According to hybrid DFT (HSE06), the (100) surface of Cs2PtH4 in P42/mnm, No. 136 (6.1 Å film) has a surface energy of 0.15 J/m2.
At the r2SCAN+rVV10 level, Ti3MoCo2 in P4/mmm, No. 123 shows a density of states within about 0.2 eV of the Fermi level of 0.852 states/eV per atom.
At the DFT-PBEsol level, InAgGa2S4 in I4/m (remark: doubtful) shows a refractive index at 589 nm of 3.342, an extinction coefficient at 589 nm of 0.673 and an extinction coefficient at 193 nm of 1.845.
At the DFT-PBEsol level, a Sn atom occupying an Al lattice site in Hf3Ti3Al2 in Pmmm, No. 47 (1 in 8) shows a density of states within about 0.4 eV of the Fermi level of 1.022 states/eV per atom.
At the DFT-PBEsol level, a Pd atom occupying a Cu lattice site (site 2 of 2) in Cu2ZnGeTe4 in I-4, No. 82 (1 in 8) shows a substitution energy of 0.01 eV.
According to DFT (r2SCAN), neutral antisite Si on the Cu sublattice in Ba3Cu2Si4 in C2/m, No. 12 (27-atom cell) has a density of states within about 0.4 eV of the Fermi level of 0.454 states/eV per atom.
According to hybrid DFT (HSE06), a Sc atom occupying a Ta lattice site (14-fold site) in Ta5Al3 in Fmmm, No. 69 (1 in 20) has a substitution energy of 0.59 eV.
At the DFT-PBEsol level, the (010) surface of La3Pd3Ge in Imm2, No. 44 (10.8 Å film) shows a theoretical band gap of 0.00 eV.